First-principles data

Within DFT-PBEsol, the band of the Si-O stretch of OH bonded to Si (mixed with the motion of the slab's own bonds; the lower in wavenumber of 2 such; one mode per cell) at the reacting site after the step O-H* + SiMe2(NMe2)2 → O-SiMe(NMe2)2* + CH4 on alpha-cristobalite SiO2 (101) surface carrying 4.9 × 10¹⁴ single silanols/cm² (supercell cross-section 1.6 nm²) (remark: the product may have lower forms) is found to have a bond length averaged over the stretching bonds of 1.642 Å.